AuInO2 (space group P63/mmc) by HSE06 hybrid DFT => a-axis lattice thermal conductivity at 300 K (BTE, HSE06) 20.27 W/(m K), κL along b at 300 K (BTE, HSE06) 20.27 W/(m K), HSE06 lattice thermal conductivity κ_lat in the c direction at 300 K from the phonon Boltzmann equation 41.82 W/(m K), phonon mean free path at 50% cumulative lattice thermal conductivity at 300 K (BTE, HSE06) 124.8 nm, mean lattice contribution to the thermal conductivity at 300 K with all elements monoisotopic (Boltzmann equation, HSE06) 27.50 W/(m K), four-phonon scattering fraction for heat-carrying phonons at 300 K (BTE, HSE06) 9.9 %
Cu2HgSiSe3S (space group Cm) by r2SCAN meta-GGA => atomic volume 21.6 Å³ per atom